[HSE06 hybrid DFT] VAg3Se4 (P-43m): computed least direct gap = 1.80 eV
[HSE06 hybrid DFT] CuGdO2 (I4_1/amd): computed least direct gap = 3.08 eV, computed band gap with spin-orbit coupling = 3.06 eV